First-principles data

compound  system  functional  remark  pair binding energy (isolated defects minus complex) for Ba_Hf^× + S_O^•• → (Ba_Hf–S_O)^•• [eV]
baddeleyite-type hafnium oxide  Ba_Hf-S_O  DFT-r2SCAN  the host may rearrange around Ba_Hf(0)  3.58